1. RbKAu2S2 [Amm2], silver-on-gold substitution, 25% Ag: M11 theoretical widest gap near the Fermi level 7.471 eV, theoretical gap between filled and empty levels 7.471 eV
2. MgZn3Si2O8 [Imm2]: DD-r2SCANH theoretical widest gap near the Fermi level 5.848 eV, theoretical gap between filled and empty levels 5.848 eV
3. Al4TiGeO10 [Amm2], nitrogen-on-oxygen substitution (next to 2 Al and 1 Ti), 1 in 30: DFT-HSE06 theoretical widest gap near the Fermi level 2.459 eV, theoretical gap between filled and empty levels 2.459 eV, net spin moment of the cell 1 μB, largest spin moment on one atom 0.622 μB
4. ordered AlAs0.75Sb0.25 [I212121], sulfur-on-antimony substitution, 1 in 4: DFT-PBEsol theoretical widest gap near the Fermi level 0.841 eV, theoretical gap between filled and empty levels 0.000 eV
5. MgCd5S6 [P3m1]: r2SCAN+D4 theoretical widest gap near the Fermi level 1.856 eV, theoretical gap between filled and empty levels 1.856 eV
6. Sr3Bi2S4Te2 [R-3m], potassium-on-strontium substitution (site 2 of 2), 1 in 9: HSE06+D3(BJ) theoretical widest gap near the Fermi level 1.376 eV, theoretical gap between filled and empty levels 0.000 eV
7. TiSn3S2Se6 [P3m1], zirconium-on-titanium substitution, 1 in 4: r2SCANh theoretical widest gap near the Fermi level 0.829 eV, theoretical gap between filled and empty levels 0.829 eV
8. Cd2HgZn3S6 [Pm], neutral Hg interstitial, 24-atom cell: DFT-PBEsol theoretical widest gap near the Fermi level 0.472 eV, theoretical gap between filled and empty levels 0.472 eV
9. Al5Sb3Te3 [Pmm2], neutral vacant aluminum site (next to 4 Sb), 44-atom cell: DFT-HSE06 theoretical widest gap near the Fermi level 1.312 eV, theoretical gap between filled and empty levels 0.000 eV
10. MgP2 [Pna21], neutral Mg vacancy, 48-atom cell: RS-DDH theoretical widest gap near the Fermi level 1.524 eV, theoretical gap between filled and empty levels 0.416 eV
11. Pb4S3Te [Amm2], Br substituting for Te, 1 in 4: DFT-HSE06 theoretical widest gap near the Fermi level 0.552 eV, theoretical gap between filled and empty levels 0.000 eV
12. α-Bi2Se3: PBEsol+D3(BJ) theoretical widest gap near the Fermi level 0.299 eV, theoretical gap between filled and empty levels 0.299 eV; vs experiment: band gap 0.27 eV (tetradymite, 298 K)